Formula  System  Functional  Remark  O 1s binding energy shift in the initial-state approximation, relative to the O mean in the pristine film [eV]  Initial-state contribution to the O 1s binding energy shift, referenced to the same atom with no defect present [eV]
amorphous In-Ga-O with In:Ga = 2:1  O atom (bonded to 3 In and 1 Ga; 3.87 Å from the defect) at an O vacancy (charge +2; the missing O was bonded to 2 In and 1 Ga; nearest metals Ga at 2.0 Å, In at 2.0 Å, In at 2.5 Å, In at 3.4 Å and In at 3.4 Å)  r2SCAN meta-GGA  not checked against measurements; a learned potential made the glass; without the cell's charged background, about 0.2 eV higher per unit of positive charge; with the core hole its sign may differ  0.55  0.07
amorphous In-Zn-O with In:Zn = 5:1  O atom (bonded to 2 In and 2 Zn; 3.90 Å from the defect) at interstitial H (charge +1; as a hydroxyl; nearest metals Zn at 2.5 Å, In at 2.6 Å, In at 2.6 Å, In at 3.0 Å and Zn at 3.2 Å)  r2SCAN meta-GGA  not checked against measurements; a learned potential made the glass; without the cell's charged background, about 0.2 eV higher per unit of positive charge; with the core hole its sign may differ  0.58  -0.01
amorphous Ga-Zn-O with Ga:Zn = 2:1  O atom (bonded to 2 Ga and 1 Zn; 3.56 Å from the defect) at interstitial H (charge -1; as a hydroxyl; nearest metals Ga at 2.4 Å, Ga at 2.6 Å, Ga at 2.8 Å, Ga at 2.9 Å and Ga at 3.1 Å)  r2SCAN meta-GGA  not checked against measurements; a learned potential made the glass; metals trap two of the electrons; without the cell's charged background, about 0.2 eV higher per unit of positive charge; with the core hole its sign may differ  0.07  0.02
amorphous InGaZnO_x (In/Ga/Zn molar ratio 2/3/1)  O atom (bonded to 2 In and 2 Ga; 3.36 Å from the defect) at an O vacancy (charge 0; the missing O was bonded to 1 In, 1 Ga and 2 Zn; nearest metals Ga at 1.3 Å, Zn at 1.8 Å, Zn at 1.9 Å, In at 2.4 Å and In at 3.3 Å)  r2SCAN meta-GGA  not checked against measurements; a learned potential made the glass; with the core hole its sign may differ  0.64  -0.18
amorphous InGaZnO4 of low density (5.53 g/cm³)  O atom (bonded to 1 In, 1 Ga and 1 Zn; 3.48 Å from the defect) at two interstitial H from a split H2 (charge 0; as one H on metal and a hydroxyl; the metals nearest to either H are Zn at 1.7 Å, Zn at 1.7 Å, Zn at 2.3 Å, Ga at 2.4 Å and Ga at 2.6 Å)  r2SCAN meta-GGA  not checked against measurements; a learned potential made the glass; with the core hole its sign may differ  -0.07  0.18
amorphous In-Ga-O with In:Ga = 3:1  O atom (bonded to 3 In and 1 Ga; 2.55 Å from the defect) at interstitial H (charge -1; as H on metal; nearest metals Ga at 1.6 Å, Ga at 2.9 Å, In at 2.9 Å, In at 3.0 Å and Ga at 3.2 Å)  r2SCAN meta-GGA  not checked against measurements; a learned potential made the glass; usually not the lowest form at this charge; without the cell's charged background, about 0.2 eV higher per unit of positive charge; with the core hole its sign may differ  -0.32  -0.32
amorphous Ga2O3  O atom (bonded to 3 Ga; 2.37 Å from the defect) at an O vacancy holding one H (charge -1; as H on metal; the missing O was bonded to 3 Ga; nearest metals Ga at 1.5 Å, Ga at 1.7 Å, Ga at 2.0 Å, Ga at 3.1 Å and Ga at 3.3 Å)  r2SCAN meta-GGA  not checked against measurements; a learned potential made the glass; metals trap two of the electrons; without the cell's charged background, about 0.2 eV higher per unit of positive charge; with the core hole its sign may differ  -0.84  -0.22
amorphous Ga-Zn oxide (Ga:Zn = 1:5)  O atom (bonded to 4 Zn; 3.00 Å from the defect) at an O vacancy (charge 0; the missing O was bonded to 1 Ga and 2 Zn; nearest metals Ga at 1.5 Å, Zn at 1.5 Å, Zn at 2.2 Å, Zn at 3.2 Å and Zn at 3.6 Å)  r2SCAN meta-GGA  not checked against measurements; a learned potential made the glass; with the core hole its sign may differ  -0.01  0.12
amorphous In-Zn-O with In:Zn = 1:1  O atom (bonded to 1 In and 3 Zn; 3.30 Å from the defect) at an O vacancy (charge +2; the missing O was bonded to 2 In and 2 Zn; nearest metals Zn at 2.1 Å, Zn at 2.2 Å, In at 2.3 Å, In at 2.8 Å and In at 3.3 Å)  r2SCAN meta-GGA  not checked against measurements; a learned potential made the glass; without the cell's charged background, about 0.2 eV higher per unit of positive charge; with the core hole its sign may differ  0.33  0.26
amorphous InGaZnO_x (In/Ga/Zn molar ratio 2/1/1)  O atom (bonded to 1 Ga and 2 Zn; 3.14 Å from the defect) at interstitial H (charge +1; as a hydroxyl; nearest metals Ga at 2.4 Å, Ga at 2.6 Å, Ga at 2.8 Å, In at 3.1 Å and Zn at 3.1 Å)  r2SCAN meta-GGA  not checked against measurements; a learned potential made the glass; without the cell's charged background, about 0.2 eV higher per unit of positive charge; with the core hole its sign may differ  -0.42  0.11
amorphous In-Ga oxide (In:Ga = 1:5)  O atom (bonded to 1 In and 2 Ga; 2.31 Å from the defect) at interstitial H (charge -1; as a hydroxyl; nearest metals Ga at 2.5 Å, In at 2.7 Å, Ga at 2.7 Å, Ga at 2.9 Å and Ga at 2.9 Å)  r2SCAN meta-GGA  not checked against measurements; a learned potential made the glass; metals trap two of the electrons, and in HSE06 such forms are almost never as stable as charge +1; without the cell's charged background, about 0.2 eV higher per unit of positive charge; with the core hole its sign may differ  -0.04  -0.17
amorphous In-Ga-Zn oxide (In:Ga:Zn = 1:2:1)  O atom (bonded to 2 Ga and 1 Zn; 3.81 Å from the defect) at an O vacancy (charge +2; the missing O was bonded to 1 In, 2 Ga and 1 Zn; nearest metals In at 2.2 Å, Ga at 2.3 Å, Ga at 2.3 Å, Zn at 2.4 Å and Ga at 3.2 Å)  r2SCAN meta-GGA  not checked against measurements; a learned potential made the glass; includes a lasting rearrangement of the glass; without the cell's charged background, about 0.2 eV higher per unit of positive charge; with the core hole its sign may differ  0.24  0.16